Simulation summary

* Mg3RhAl3Si2 (P31m), neutral Si vacancy, 54-atom cell: r²SCAN mean outward shift of the defect site's first shell of neighbours 0.009 Å, largest shift of a host atom 0.056 Å
* Ti$_{2}$VFe (P4/mmm, #123): HSE03 density of states within about 0.2 eV of the Fermi level 0.887 states/eV per atom, mean Fermi velocity 3.763 10⁵ m/s
* Sr$_{3}$YPd$_{8}$ (Cm, #8), neutral Vac$_{Sr}$ (next to 12 Pd, 3 Sr and 1 Y), 36-atom cell: HSE06 density of states within about 0.4 eV of the Fermi level 0.313 states/eV per atom
* Ni4Cu5 (I4/mmm), (100) surface, 11.2 Å film: MEAM (force field) surface energy 1.59 J/m²
* Fe2Co2Ni (I4mm), (100) surface, 4.9 Å film: GGA-PBEsol surface energy 2.81 J/m²
* 15R-SiC (R3m), V substituting for Si (site 5 of 5), 1 in 35: r²SCAN (remark: doubtful: the run may have ended in a false, metastable or unconverged electronic or spin state) largest spin moment on one atom 0.839 μB
* Mg2SiTe4 (I-42m), Sb substituting for Te, 1 in 20: HSE06 lattice constant a 6.637 Å, lattice constant c 11.09 Å, mean distance from the doped site to its 3 nearest neighbours 2.721 Å, change in volume per atom 0.548 %
* Ba5InAl5 (P-6m2), Ga substituting for Al (4-fold site), 1 in 15: r2SCAN+D3(BJ)-ATM (remark: doubtful: the cells may differ in a second way, such as a distortion that only some of them made, so their differences needn't come from the stated change) substitution energy -0.46 eV
* Cs$_{2}$RbNbOF$_{5}$ (I4mm, #107), (100) surface, 13.3 Å film: SevenNet-0 (machine-learned potential) surface energy 0.11 J/m²
* Y$_{2}$PdAu$_{3}$Ga$_{4}$ (C222, #21), Li$_{Ga}$ (site 2 of 3), 1 in 12: r²SCAN substitution energy -0.01 eV
* YSc2InN4 (Imma): GGA-PBEsol hole mass (harmonic mean over directions) 0.389 m_e, shear modulus (Hill average) 125.5 GPa, Young's modulus (Hill average) 308.8 GPa, Poisson's ratio (Hill average) 0.230, longitudinal speed of sound in a polycrystal 7.797 km/s
* NbTl2F4 (Fmmm): GGA-PBEsol density 5.707 g/cm³, mean distance to the nearest neighbour 2.271 Å, mean distance from Nb to its 6 nearest neighbours 1.978 Å
* Hf4ZrSe8Te2, sheet: GGA-PBEsol electron affinity 5.01 eV
* CoNi$_{4}$ (I4/m, #87), (110) surface, 11.6 Å film: r2SCAN+rVV10 (remark: doubtful: it includes the strain energy of another functional's geometry) surface energy 3.03 J/m²
* SnPt$_{3}$S$_{8}$ (P-3m1, #164): rVV10 formation energy -0.49 eV per atom
* trigonal Pt3 S1 Se4 Te1 (P3m1, no. 156), neutral Te antisite on the Se site (Te_Se) (site 4 of 4), cell size N_atoms = 36: r²SCAN density of states within about 0.4 eV of the Fermi level 0.235 states/eV per atom
* Ba$_{8}$CaSe$_{3}$Te$_{6}$ (P31m, #157): r2SCAN+D4 (remark: doubtful: it includes the strain energy of another functional's geometry) formation energy -2.16 eV per atom
* InAl2NAs2, (11-20) film, about 8 Å thick (on the ordered crystal's own axes), with P for the outermost As: GGA-PBEsol mean distance to the nearest neighbour 2.151 Å, height between the outermost atoms 6.354 Å, distance from a replaced site to the nearest atom of the rest of the film 2.336 Å
* ZrTi$_{5}$C$_{6}$ (P4/mmm, #123), N$_{C}$ (site 3 of 4), 1 in 24: GGA-PBEsol density of states within about 0.4 eV of the Fermi level 0.168 states/eV per atom
* Zr$_{2}$PS$_{2}$ (R-3m, #166), C$_{S}$, 1 in 14: rVV10 density of states within about 0.4 eV of the Fermi level 0.292 states/eV per atom
* NiAu2Zn (P4/mmm), neutral Zn vacancy, 32-atom cell, from the pure elements: r2SCAN+rVV10 formation energy 1.38 eV
* InGa$_{4}$AlP$_{6}$ (Pmm2, #25), Sn$_{Ga}$ (site 2 of 4), 1 in 8: GGA-PBEsol substitution energy 1.67 eV
* B1 hafnium monocarbide, Ir$_{Hf}$, 1 in 16: r²SCAN substitution energy 4.72 eV
* YURh$_{4}$B$_{4}$C$_{2}$ (Cmmm, #65): r²SCAN net magnetic moment 0.17 μB per atom
* Ga$_{4}$NP$_{2}$Sb (P3m1, #156), neutral Vac$_{Ga}$ (next to 3 P), 32-atom cell: MS-PBEl density of states within about 0.4 eV of the Fermi level 0.136 states/eV per atom
* Ti4InGeC2 (P-6m2): SCAN+rVV10 density of states within about 0.4 eV of the Fermi level 0.375 states/eV per atom
* SrRhGe$_{3}$ (I4mm, #107), (100) surface, 6.6 Å film: MGGAC density of states within about 0.2 eV of the Fermi level 0.459 states/eV per atom
* Ba$_{3}$Er$_{2}$O$_{5}$Cl$_{2}$ (I4/mmm, #139), neutral Vac$_{O}$ (6-fold site), 24-atom cell: MGGAC net spin moment of the cell 12 μB, largest spin moment on one atom 2.972 μB
* Cs5AuAs2 (R-3m): DD-r2SCANH calculated band gap 1.71 eV
* Pd3Ni7 (C2/m), (110) surface, 10.4 Å film: HSE03 work function 4.26 eV
* CaPdAgSi2 (I-4m2), (100) surface, 10.5 Å film: GGA-PBEsol work function 4.17 eV
* Cu$_{5}$Ge (Cmmm, #65), (100) surface, 3.6 Å film: HSE06 (remark: doubtful: it includes the strain energy of another functional's geometry) surface energy 1.26 J/m²